a-SiO2 with an OH site density of 4.1 sites/nm², reaction O-H* + RuO4 → O-RuO3(OH)* at a full inhibitor layer of benzotriazole (bound by benzotriazole + OH* → C6H4N3* + H2O; 2.1 per nm²), in-plane cell area 1.45 nm² / r2SCAN+rVV10 (remark: not checked against measurements; one patch of a glass that a learned potential made; the slab has a lower form) / transition-state energy (relative to the separated reactants): 0.87 eV / activation barrier (from the adsorbed state): 1.52 eV / shift of the transition-state energy by the inhibitor (inhibited less uninhibited surface, each at its best site): 0.24 eV / reaction energy (from the separated reactants to the adsorbed products): 0.64 eV
second intermediate in the aqueous cleavage of the Si-O bond of Si(OH)3-OSiH3 (a cluster model of SiO2) by water (helped by H2SO4), 3 further explicit waters, etchant at 1 mol/L, its parts already together, associative path; at this point: adduct / ωB97M-V/SMD//B3LYP-D4 / Si-O Wiberg bond order (bond to the leaving group): 0.33 / intrinsic atomic orbital charge on the central Si: 1.89 e / intrinsic atomic orbital charge on the leaving O: -0.85 e
ordered Hf0.5Zr0.5O2 (space group Pc, #7), Fe_Hf, polar orthorhombic phase, Hf and Zr in alternate (001) planes, charge -1, spin 5/2, about C1 symmetry, nucleus: Hf with 7 O at 2.03 to 2.30 Å, 3.71 Å from the atom with the most spin / r2SCAN on HSE06 geometries / net spin on the atom (in its Voronoi cell): 0.005 electrons
gas-phase dissociative ionization e⁻ + AlH(NMe3) → Al(NMe3)⁺ + H + 2 e⁻ / B2GP-PLYP-D3(BJ)//ωB97X-D3(BJ) (remark: not checked against measurements) / thermochemical threshold energy at 0 K: 7.57 eV
amorphous In-Ga-Zn oxide (In:Ga:Zn = 1:1:4), O atom (bonded to 1 In, 1 Ga and 2 Zn; 3.23 Å from the defect) at an O vacancy (charge +2; the missing O was bonded to 4 Zn; nearest metals Zn at 2.0 Å, Zn at 2.1 Å, Zn at 2.2 Å, Zn at 2.8 Å and Zn at 3.3 Å) / DFT-r2SCAN (remark: such values missed their lab check; a learned potential made the glass; the sign means little, as η is near 1) / quadrupole coupling C_Q of ¹⁷O: 2.08 MHz / field-gradient asymmetry η: 0.99
Cl-terminated Si(100)-(2×1) (one Cl per dimer atom), surface Si atom (bonded to 3 Si, and to O of the adsorbate; 2.0 Å below the adsorbate-free surface's top heavy atom) beside reacted MoO2Cl2 (turned into Cl3MoO2 (with Cl from the slab, on Si)), adsorbed at a surface density of 0.85 × 10¹⁴ per cm² / r2SCAN+rVV10 (remark: other products may be lower) / shortest bond length Si-Si: 2.36 Å / longest bond length Si-Si: 2.40 Å / bond length Si-O (to the adsorbate): 1.65 Å
P21/c monoclinic phase of HfO2 with Al dopants on 12.5% of cation sites and Nb co-dopants on 12.5%, unstressed, disorder represented by a single Hf24Al4Nb4O64 quasirandom cell / DFT-HSE06 (remark: not checked against measurements) / shortest edge of the pseudocubic cell: 5.059 Å / middle edge of the pseudocubic cell: 5.070 Å / longest edge of the pseudocubic cell: 5.298 Å
interstitial H in amorphous In-Ga-Zn oxide (In:Ga:Zn = 3:1:1), mean over sites, Fermi level at the conduction band minimum, against ½H2 / DFT-r2SCAN (remark: a learned potential made the glass; not checked against measurements) / formation energy (charge +1): -1.10 eV / formation energy (charge -1, counting only the hydride at -1): 1.49 eV